orthorhombic HRhS2 (Pmn2_1) was studied in r2SCAN, where its computed E_g^dir equals 0.681 eV.